{"formula": "substitutional indium (In_Hf) near the interface in an amorphous HfO2-on-InGaZn4O7 stack, both layers amorphous", "case": "6.0 Å into the amorphous HfO2 from interface 2, at a site bonded to 6 O", "xc": "hybrid DFT (HSE06)", "remark": "one site in one model; a metastable level; this method missed its lab check; includes rebonding", "vertical defect level above the valence band edge of amorphous InGaZn4O7, charge state 0 to -1 [eV]": 3.06, "reorganisation energy released in charge state -1 after vertical charge transition from 0 [eV]": 1.78, "configuration coordinate displacement ΔQ for the 0/-1 transition [amu^½ Å]": 7.4}